First-principles data

According to ωB97M-V//PBE0-D3(BJ), the gas-phase reaction SnMe3(OPh) → SnMe3 + OPh (remark: not checked against measurements) has a reaction enthalpy for bond cleavage at 298 K of 288.6 kJ mol⁻¹, a reaction Gibbs energy, Δ_rG, at T = 298 K and p = 1 bar of 239 kJ mol⁻¹, a reaction Gibbs energy, Δ_rG, at T = 500 K and p = 1 bar of 202 kJ mol⁻¹ and a reaction Gibbs energy, Δ_rG, at T = 700 K and p = 1 bar of 165 kJ mol⁻¹.
According to CCSD(T)//PBE0-D3(BJ), the gas-phase reaction ReBr6 → ReBr5 + Br (remark: spin-orbit coupling is treated only roughly; the program warned about an electronic state) has a reaction enthalpy for bond cleavage at 298 K of 45.5 kJ mol⁻¹.
According to ωB97M(2)//PBE0-D3(BJ), the gas-phase reaction AgCl(NMe3) → AgCl + NMe3 (remark: not checked against measurements) has a reaction enthalpy for bond cleavage at 298 K of 139.2 kJ mol⁻¹.
At the ωB97M(2)//PBE0-D3(BJ) level, the gas-phase reaction NHBr2 → NBr2 + H (remark: not checked against measurements) shows a reaction enthalpy for bond cleavage at 298 K of 348.1 kJ mol⁻¹.